Formula & System & Theory & Remark & Result \\
\hline
Si-O bond breaking by OH⁻(aq) in SiO2 modeled as a Si(OH)2F-OSiH3 cluster & associative attack at 1 molar etchant, with 2 more water molecules included explicitly & DLPNO-CCSD(T)/CBS//B3LYP-D4 plus ωB97M-V/SMD solvation & this method missed its lab check; the change with temperature is unreliable & log10 of the Eyring rate per bond in s⁻¹ (80 °C, 1 mol/L of etchant) 3.4 \\
OH⁻ attack on SiH2(GeH3)–H (molecular model of SiGe) in water with rupture of the Si–H bond & associative attack at 1 molar etchant, with 3 more water molecules included explicitly & PBE0-D3(BJ)/SMD//B3LYP-D4 & this method missed its lab check; the change with temperature is unreliable & log10 of the Eyring rate per bond in s⁻¹ (80 °C, 1 mol/L of etchant) 1.6 \\
aqueous cleavage of the Si-H bond of Si(OSiH3)2(SiH3)-H (a cluster model of silicon's native oxide) by water & +3 explicit H2O, pure H2O, associative & PBE0-D3(BJ)/SMD//B3LYP-D4 & this method missed its lab check; the change with temperature is unreliable & log10 of the Eyring rate per bond in s⁻¹ (80 °C, in pure water) -1.5; log10 of the Eyring rate per bond in s⁻¹ (160 °C, in pure water) -0.7 \\
the aqueous cleavage of the Si-O bond of Si(OPO(OH)2)(OSiH3)2-OSiH3 (a cluster model of SiO2) by water (helped by H3PO4) & 3 further explicit waters, etchant at 1 mol/L, associative path & ωB97M-V/C-PCM//B3LYP-D4 & this method missed its lab check; the change with temperature is unreliable & log10 of the Eyring rate per bond in s⁻¹ (80 °C, 1 mol/L of etchant) 5.1; log10 of the Eyring rate per bond in s⁻¹ (160 °C, 1 mol/L of etchant) 4.4 \\
Al-N bond breaking by OH⁻(aq) in AlN modeled as an Al(OH)2(H2O)-NHAl(OH)2(H2O) cluster & hydrolysis in 1 M etchant with 3 extra explicit solvent waters & r²SCAN-D4/SMD//B3LYP-D4 & this method missed its lab check; the change with temperature is unreliable; the metal has fewer neighbors than in many solids, so may react far more easily than its film; the metal may hold too few waters; ωB97M-V's barriers on metals are below measured ones; forms with a further bridge, which can be much lower, were left out & log10 of the Eyring rate per bond in s⁻¹ (80 °C, 1 mol/L of etchant) 6.0 \\
aqueous cleavage of the Si-C bond of Si(OH)3-CH2SiH3 (a cluster model of SiC or SiCO) by HF with H3O⁺ & 3 further explicit waters, etchant at 1 mol/L, its parts already together, dissociative path & PBE0-D3(BJ)/SMD//B3LYP-D4 & this method missed its lab check; the change with temperature is unreliable & log10 of the Eyring rate per bond in s⁻¹ (80 °C, 1 mol/L of preassociated etchant) -10.2 \\
Ga-As bond breaking by OH⁻(aq) in GaAs modeled as a Ga(OH)2(H2O)-AsH2 cluster & 1 further explicit water, etchant at 1 mol/L, hydrolysis & PBE0-D3(BJ)/SMD//B3LYP-D4 & this method missed its lab check; the change with temperature is unreliable; the metal has fewer neighbors than in many solids, so may react far more easily than its film; the metal may hold too few waters; with so few waters the separated reactants lie too high, so the etchant seems too reactive; ωB97M-V's barriers on metals are below measured ones & log10 of the Eyring rate per bond in s⁻¹ (80 °C, 1 mol/L of etchant) -1.1 \\
Si-C cleavage by HF(aq) in Si(OH)3-CH2SiH3 (cluster model for SiC or SiCO) & dissociative mechanism, 2 additional explicit waters, etchant concentration 1 mol/L & DLPNO-CCSD(T)/CBS//B3LYP-D4 plus ωB97M-V/SMD solvation & this method missed its lab check; the change with temperature is unreliable & log10 of the Eyring rate per bond in s⁻¹ (80 °C, 1 mol/L of etchant) -13.8 \\
Ge-H bond scission by HF in GeH(GeH3)2-H (a Ge model cluster) in water & no further explicit waters, etchant at 1 mol/L, direct path with no adduct & LC-ωPBE-D3(BJ)/SMD//B3LYP-D4 & this method missed its lab check; the change with temperature is unreliable; ωB97M-V's barriers for Ge and SiGe are far above those from measured etch rates & log10 of the Eyring rate per bond in s⁻¹ (80 °C, 1 mol/L of etchant) -14.1 \\
the aqueous cleavage of the Sn-O bond of Sn(OH)3-OGa(OH)2(H2O) (a cluster model of an oxide of In, Ga, Zn or Sn, such as IGZO or ITO) by water & 3 further explicit waters, in pure water, hydrolysis & PBE0-D3(BJ)/SMD//B3LYP-D4 & this method missed its lab check; the change with temperature is unreliable; the metal has fewer neighbors than in many solids, so may react far more easily than its film; the metal may hold too few waters; ωB97M-V's barriers on metals are below measured ones; forms with a further bridge, which can be much lower, were left out & log10 of the Eyring rate per bond in s⁻¹ (80 °C, in pure water) 7.2; log10 of the Eyring rate per bond in s⁻¹ (160 °C, in pure water) 8.2 \\
the aqueous cleavage of the Ga-N bond of Ga(OH)2(H2O)-NHGa(OH)2(H2O) (a cluster model of GaN) by H2O2 (keeping its O-O bond) & 3 further explicit waters, etchant at 1 mol/L, a path on which the metal first binds the new group & PBE0-D3(BJ)/SMD//B3LYP-D4 & this method missed its lab check; the change with temperature is unreliable; the metal has fewer neighbors than in many solids, so may react far more easily than its film; the metal may hold too few waters; ωB97M-V's barriers on metals are below measured ones; forms with a further bridge, which can be much lower, were left out & log10 of the Eyring rate per bond in s⁻¹ (80 °C, 1 mol/L of etchant) 1.4 \\
aq. HO2⁻ oxidation of SiH(SiH3)2-GeH3 (Si-Ge bond, cluster model for SiGe) & explicit solvation by 3 extra waters, 1 molar etchant, oxidation in more than one elementary step & PBE0-D3(BJ)/SMD//B3LYP-D4 & this method missed its lab check; the change with temperature is unreliable; ωB97M-V's barriers for Ge and SiGe are far above those from measured etch rates & log10 of the Eyring rate per bond in s⁻¹ (80 °C, 1 mol/L of etchant) 4.7 \\
aqueous oxidation of the Si-Ge bond of SiH-Ge at a corner of a ten-atom cage cut from silicon and capped with H, as on a (111) face, with Si elsewhere (a cluster model of SiGe) by H2O2 & explicit solvation by 3 extra waters, 1 molar etchant, oxidation in more than one elementary step & ωB97M-V/C-PCM//B3LYP-D4 & this method missed its lab check; the change with temperature is unreliable; ωB97M-V's barriers for Ge and SiGe are far above those from measured etch rates & log10 of the Eyring rate per bond in s⁻¹ (80 °C, 1 mol/L of etchant) -10.6 \\
Si–O bond cleavage in SiF3-OSiF3 (a cluster model of SiO2) by F⁻ in aqueous solution & associative attack at 1 molar etchant, with 3 more water molecules included explicitly & r²SCAN-D4/SMD//B3LYP-D4 & this method missed its lab check; the change with temperature is unreliable & log10 of the Eyring rate per bond in s⁻¹ (80 °C, 1 mol/L of etchant) 7.1 \\
reaction of H3O⁺(aq) with the Ga2O3 model cluster Ga(OH)F(H2O)-OGa(OH)2(H2O) that hydrolyzes the Ga–O bond & hydrolysis in 1 M etchant with 3 extra explicit solvent waters & PBE0-D3(BJ)/SMD//B3LYP-D4 & this method missed its lab check; the change with temperature is unreliable; the metal has fewer neighbors than in many solids, so may react far more easily than its film; the metal may hold too few waters; ωB97M-V's barriers on metals are below measured ones; forms with a further bridge, which can be much lower, were left out & log10 of the Eyring rate per bond in s⁻¹ (80 °C, 1 mol/L of etchant) 7.6; log10 of the Eyring rate per bond in s⁻¹ (160 °C, 1 mol/L of etchant) 6.3 \\
HF-induced Ge-Ge cleavage of the SiGe model cluster GeH(SiH3)2-GeH3 in water & direct reaction in 1 M etchant without forming an adduct, 3 extra explicit solvent waters & PBE0-D3(BJ)/SMD//B3LYP-D4 & this method missed its lab check; the change with temperature is unreliable; ωB97M-V's barriers for Ge and SiGe are far above those from measured etch rates & log10 of the Eyring rate per bond in s⁻¹ (80 °C, 1 mol/L of etchant) -14.3 \\
aqueous oxidation of the Si-Si bond of SiF-Si under the dimer of a nine-atom cage cut from Si(100) and capped with H (a cluster model of silicon) by HO2⁻ & explicit solvation by 3 extra waters, 1 molar etchant, oxidation in more than one elementary step & ωB97M-V/C-PCM//B3LYP-D4 & this method missed its lab check; the change with temperature is unreliable & log10 of the Eyring rate per bond in s⁻¹ (80 °C, 1 mol/L of etchant) 7.5 \\
oxidation of the Ge–Si bond in the SiGe cluster model GeH2(SiH3)-SiH3 by H2SO5 in aqueous solution & concerted oxidation pathway, 3 extra explicit waters, 1 mol L⁻¹ pre-associated etchant & LC-ωPBE-D3(BJ)/SMD//B3LYP-D4 & this method missed its lab check; the change with temperature is unreliable; ωB97M-V's barriers for Ge and SiGe are far above those from measured etch rates & log10 of the Eyring rate per bond in s⁻¹ (80 °C, 1 mol/L of preassociated etchant) -10.3; log10 of the Eyring rate per bond in s⁻¹ (130 °C, 1 mol/L of preassociated etchant) -8.5 \\
aqueous oxidation of the Si-H bond of Si-H at a corner of a ten-atom cage cut from silicon and capped with H, as on a (111) face (a cluster model of silicon) by H2O2 & explicit solvation by 3 extra waters, 1 molar etchant, oxidation in more than one elementary step & LC-ωPBE-D3(BJ)/SMD//B3LYP-D4 & this method missed its lab check; the change with temperature is unreliable & log10 of the Eyring rate per bond in s⁻¹ (80 °C, 1 mol/L of etchant) -13.5 \\
Si-N bond breaking by aqueous NH4⁺/HF2⁻ etchant in the Si nitride model cluster Si(OH)3-NHSiH3 & 3 extra explicit H2O, [preassociated etchant] = 1 M, associative mechanism & LC-ωPBE-D3(BJ)/SMD//B3LYP-D4 & this method missed its lab check; the change with temperature is unreliable; ωB97M-V's Si-N barriers are far below those from measured etch rates & log10 of the Eyring rate per bond in s⁻¹ (80 °C, 1 mol/L of preassociated etchant) 3.3 \\
Si–C bond cleavage in the SiC or SiCO cluster model Si(OH)3-CH2SiH3 by F⁻ in aqueous solution & no further explicit waters, etchant at 1 mol/L, associative path & LC-ωPBE-D3(BJ)/SMD//B3LYP-D4 & this method missed its lab check; the change with temperature is unreliable; B3LYP-D4 and ωB97M-V disagree, so the saddle may be misplaced; with so few waters the separated reactants lie too high, so the etchant seems too reactive & log10 of the Eyring rate per bond in s⁻¹ (80 °C, 1 mol/L of etchant) -2.6 \\
Si(OSiH3)(CH3)2–OSiH3 + HF2⁻(aq) (Si–O cleavage, low-k SiCOH cluster model) & associative attack at 1 molar etchant, with 3 more water molecules included explicitly & PBE0-D3(BJ)/SMD//B3LYP-D4 & this method missed its lab check; the change with temperature is unreliable & log10 of the Eyring rate per bond in s⁻¹ (80 °C, 1 mol/L of etchant) -1.6 \\
the aqueous oxidation of the Si-Si bond of SiH2(OH)-SiH2BH3⁻ (a cluster model of boron-doped silicon) by H2O2 & 3 further explicit waters, etchant at 1 mol/L, multistep oxidation & DLPNO-CCSD(T)/CBS//B3LYP-D4 plus ωB97M-V/SMD solvation & this method missed its lab check; the change with temperature is unreliable & log10 of the Eyring rate per bond in s⁻¹ (80 °C, 1 mol/L of etchant) -6.6 \\
wet-etch step in which HCl in water breaks the Ga-Sb bond of the GaSb cluster model Ga(OH)2(H2O)-SbH2 & route starting with metal binding of the new group, in 1 M pre-associated etchant with 3 extra explicit solvent waters & LC-ωPBE-D3(BJ)/SMD//B3LYP-D4 & this method missed its lab check; the change with temperature is unreliable; the metal has fewer neighbors than in many solids, so may react far more easily than its film; the metal may hold too few waters; ωB97M-V's barriers on metals are below measured ones & log10 of the Eyring rate per bond in s⁻¹ (80 °C, 1 mol/L of preassociated etchant) 0.2 \\
hydrolysis of the Ga–As bond in the GaAs cluster model Ga(OH)2(H2O)-AsH2 by H2O in aqueous solution & 1 further explicit water, in pure water, hydrolysis & PBE0-D3(BJ)/SMD//B3LYP-D4 & this method missed its lab check; the change with temperature is unreliable; the metal has fewer neighbors than in many solids, so may react far more easily than its film; the metal may hold too few waters; ωB97M-V's barriers on metals are below measured ones & log10 of the Eyring rate per bond in s⁻¹ (80 °C, in pure water) 1.8; log10 of the Eyring rate per bond in s⁻¹ (160 °C, in pure water) 2.4 \\
aqueous cleavage of the Si-N bond of Si(OPO(OH)2)(OH)2-NHSiH3 (a cluster model of nitride in phosphoric acid) by HF with H3O⁺ & 3 extra explicit H2O, [preassociated etchant] = 1 M, associative mechanism & r²SCAN-D4/SMD//B3LYP-D4 & this method missed its lab check; the change with temperature is unreliable; ωB97M-V's Si-N barriers are far below those from measured etch rates & log10 of the Eyring rate per bond in s⁻¹ (80 °C, 1 mol/L of preassociated etchant) 10.7 \\
aqueous cleavage of the Si-O bond of Si(OH)2-O in the ring Si(OH)2O(SiH2O)4 (a cluster model of SiO2) by HF & associative attack at 1 molar etchant, with 3 more water molecules included explicitly & ωB97M-V/C-PCM//B3LYP-D4 & this method missed its lab check; the change with temperature is unreliable & log10 of the Eyring rate per bond in s⁻¹ (80 °C, 1 mol/L of etchant) 3.1 \\
the aqueous cleavage of the Si-Si bond of Si(SiH3)(CH3)(OH)-SiH3 (a cluster model of silicon with carbon) by HF2⁻ & 3 further explicit waters, etchant at 1 mol/L, associative path & r²SCAN-D4/SMD//B3LYP-D4 & this method missed its lab check; the change with temperature is unreliable & log10 of the Eyring rate per bond in s⁻¹ (80 °C, 1 mol/L of etchant) 1.5 \\
Si-N cleavage reaction in silicon nitride wet etching by aqueous HF2⁻ (model cluster Si(OH)2F-NHSiH3) & associative attack at 1 molar etchant, with 3 more water molecules included explicitly & ωB97M-V/C-PCM//B3LYP-D4 & this method missed its lab check; the change with temperature is unreliable; ωB97M-V's Si-N barriers are far below those from measured etch rates & log10 of the Eyring rate per bond in s⁻¹ (80 °C, 1 mol/L of etchant) 5.6 \\
aqueous cleavage of the Zr-O bond of Zr(OH)3-OSi(OH)3 (a cluster model of a silicate of Zr) by acid hydrolysis with H3O⁺ & hydrolysis in 1 M etchant with 3 extra explicit solvent waters & ωB97M-V/C-PCM//B3LYP-D4 & this method missed its lab check; the change with temperature is unreliable; the metal has fewer neighbors than in many solids, so may react far more easily than its film; the metal may hold too few waters; ωB97M-V's barriers on metals are below measured ones; forms with a further bridge, which can be much lower, were left out & log10 of the Eyring rate per bond in s⁻¹ (80 °C, 1 mol/L of etchant) 0.0; log10 of the Eyring rate per bond in s⁻¹ (160 °C, 1 mol/L of etchant) 2.1 \\
aqueous oxidation of the Si-H bond of SiH-H on an edge of a ten-atom cage cut from silicon and capped with H, as on a (100) face (a cluster model of silicon) by HO2⁻ & explicit solvation by 3 extra waters, 1 molar etchant, oxidation in more than one elementary step & ωB97M-V/C-PCM//B3LYP-D4 & this method missed its lab check; the change with temperature is unreliable; probably too high, as this functional overestimates saddles with a long O-O bond & log10 of the Eyring rate per bond in s⁻¹ (80 °C, 1 mol/L of etchant) 0.8 \\
Si–O bond cleavage in Si(OH)F2-OSiH3 (a cluster model of SiO2) by F⁻ in aqueous solution & associative attack at 1 molar etchant, with 3 more water molecules included explicitly & r²SCAN-D4/SMD//B3LYP-D4 & this method missed its lab check; the change with temperature is unreliable & log10 of the Eyring rate per bond in s⁻¹ (80 °C, 1 mol/L of etchant) 3.8 \\